First-principles data

PET-OMat-S (machine-learned potential) predicts that scheelite-type europium(II) molybdate has a volume of 14.5 Å³/atom.
DFT (PBEsol) predicts that the (001) facet of Co5Pt6Ni (space group Immm) (thickness t = 5.6 Å) has a surface energy of 2.65 J/m2.
DFT (PBEsol) predicts that ordered Cs0.25Rb0.75F2 (space group Immm) has an energy of formation of -1.73 eV/atom.
DFT (PBEsol) gives the (010) facet of LiCdInSe3 (space group Cm) (thickness t = 6.3 Å) a theoretical band gap of 1.62 eV.